Computed values

Crystal & Symmetry & Case & Functional & Remark & Result \\
\hline
bare Cu(111) & - & C atom (bonded to 3 C) of intact adsorbed (1,3-cyclohexadiene)(methylcyclopentadienyl)iridium, coverage 0.67 per nm² & r2SCAN on r2SCAN+rVV10 geometries & partly dissociated, with a bond stretched by over 18% & C Bader charge (ground state) -0.11 e; Bader charge of C with the core hole (hole charge included) -1.18 e; extra electrons in the adsorbate's Bader volumes with the core hole relative to the ground state (overestimate of charge transfer) 0.79 \\
SiO$_2$(101) (α-cristobalite, single SiOH: 4.9 nm⁻²) & - & C atom (in C4H10GaO3; bonded to 3 H and C) of the adsorbed product of the step O-GaEt2* + O3 → O-GaEt(CH2CH2-OOOH)* (earlier: GaEt3 binds at O-H and loses Et as C2H6), coverage 0.61 per nm² & r2SCAN on r2SCAN+rVV10 geometries & the product may have lower forms & C Bader charge (ground state) 0.05 e; Bader charge of C with the core hole (hole charge included) -1.07 e; extra electrons in the adsorbate's Bader volumes with the core hole relative to the ground state (overestimate of charge transfer) 0.08 \\
4H-SiC & P63mc & F on C's site next to Ga on Si's site, 4H polytype, charge +2, on the Si site with 4 C at 1.89 to 1.90 Å and the C site with 4 Si at 1.89 Å & r2SCAN meta-GGA & - & average partial charge from Bader analysis of 2 carbon atoms 3.2 Å away from the defect center -2.76 e; Bader charge of one C atom 3.3 Å from the defect center -2.78 e; Bader charge of one C atom 3.4 Å from the defect center -2.78 e; average partial charge from Bader analysis of 2 silicon atoms 3.6 Å away from the defect center 2.79 e; average partial charge from Bader analysis of 2 silicon atoms 3.9 Å away from the defect center 2.76 e; average partial charge from Bader analysis of 2 carbon atoms 3.9 Å away from the defect center -2.77 e \\
amorphous HfO$_2$ bearing 6.7 OH groups per square nanometer & - & C atom (in C6H16HfN2; bonded to 3 H and N; one of 2 alike) of the adsorbed product of the step O-H* + O-Hf(NEtMe)3* → (O)2Hf(NEtMe)2* + HNEtMe (earlier: Hf(NEtMe)4 binds at O-H and loses NEtMe as HNEtMe), coverage 0.84 per nm² & r2SCAN on r2SCAN+rVV10 geometries & one small patch, and a learned potential made the glass; the product may have lower forms & C Bader charge (ground state) 0.46 e; Bader charge of C with the core hole (hole charge included) -0.74 e; extra electrons in the adsorbate's Bader volumes with the core hole relative to the ground state (overestimate of charge transfer) 0.13; max–min spread in initial-state C 1s chemical shifts among like atoms 0.15 eV \\